Calculated properties

Tl2PdF6 in No. 164 by LDA => volume 14.3 A^3/atom
ZnSn2MgO4 in No. 44 by SevenNet-l3i5+D3(BJ) (machine-learned potential) => volume 16.8 A^3/atom
NaCs2SbBr6 in No. 225 by HSE06 => volume 37.4 A^3/atom
Ga6TeSe2S3 in P3m1, +1% uniaxial strain along [1-100] by HSE06+D3 => volume 24.5 A^3/atom
LaCsAs in No. 44 by r2SCAN => volume 36.5 A^3/atom
RhNiCuAl2 in P3m1, at 3 GPa by SevenNet-0 (machine-learned potential) => volume 13.8 A^3/atom
ordered Sr1.5Ca1.5Si5 in No. 5 by r2SCAN => volume 23.0 A^3/atom
Pt5CdSi in P4/mmm by optB88-vdW => volume 16.4 A^3/atom